- (0 0 1)-oriented AgCd$_{2}$GaS$_{4}$ surface in I$\bar{4}$2m, terminated by half a layer of Cd, with 2 S beneath: DFT (r2SCAN) surface energy 0.57 J/m²
- LaCo2Ge2 in I4/mmm, (103) surface, ending in Co over Ge: DFT (r2SCAN) surface energy 1.14 J/m²